DFT results

AgCu₃Lu₄ (211) surface (Im-3m) / DFT (r2SCAN) / WF: 3.2 eV
N₃Sc₄Si (10-10) surface (P6₃/mmc) / r2SCAN+rVV10 / WF: 2.8 eV